[DFT (r2SCAN)] monoclinic Y2RuGe2 [C2/m]: modulus of rigidity = 59 GPa, Young's modulus = 148 GPa
[DFT (r2SCAN)] hexagonal LiScO2 [P6_3/mmc]: modulus of rigidity = 63.8 GPa, Young's modulus = 162 GPa
[DFT (r2SCAN)] cubic Cs2RbScF6 [Fm-3m]: modulus of rigidity = 15 GPa, Young's modulus = 39.5 GPa
[r²SCAN+U] orthorhombic NiSeO4 [Cmcm]: modulus of rigidity = 49 GPa, Young's modulus = 124 GPa
[r²SCAN+rVV10] monoclinic Cu2HgGeSe3S [Cm]: modulus of rigidity = 25 GPa, Young's modulus = 66 GPa
[DFT (r2SCAN)] orthorhombic Mo3Mn3B4 [Amm2]: modulus of rigidity = 184 GPa, Young's modulus = 443 GPa
[DFT (r2SCAN)] Rb2Mg3H8 [R-3m]: modulus of rigidity = 13 GPa, Young's modulus = 34 GPa
[DFT (r2SCAN)] KH [Fm-3m]: modulus of rigidity = 11 GPa, Young's modulus = 27 GPa
[DFT (PBEsol)] monoclinic La3Co2Ga3 [C2/m]: modulus of rigidity = 34 GPa, Young's modulus = 88 GPa
[DFT (r2SCAN)] BiPO4 [P21/m]: modulus of rigidity = 37 GPa, Young's modulus = 92 GPa
[r²SCAN+U] knebelite (MnFeSiO4): modulus of rigidity = 51 GPa, Young's modulus = 135 GPa
[r²SCAN+rVV10] tetragonal La2ZnSb4 [P-4m2]: modulus of rigidity = 30 GPa, Young's modulus = 77 GPa
[DFT (PBEsol)] trigonal Ti3NbIn2N2 [P3m1]: modulus of rigidity = 91 GPa, Young's modulus = 229 GPa
[DFT (r2SCAN)] CAsON2S2F5 [P21/c]: modulus of rigidity = 4 GPa, Young's modulus = 11 GPa
[DFT (r2SCAN)] triclinic Ba3P2O6 [P-1]: modulus of rigidity = 22 GPa, Young's modulus = 58 GPa
[DFT (r2SCAN)] tetragonal Zn2OS [I-42d]: modulus of rigidity = 39 GPa, Young's modulus = 104 GPa